Computed values

a C vacancy with 4 N in place of 4 Si beside it near the interface of SiO2 on the polar faces of 4H-SiC, 3.8 Å into the 4H-SiC from interface 1, the Si face, (0001), of 4H-SiC against SiO2
functional: HSE
remark: one site in one model; one charge is only metastable; includes a wider rearrangement of the stack; this method missed its lab check
(+4/+3) charge transition level above the VBM of 4H-SiC: -0.11 eV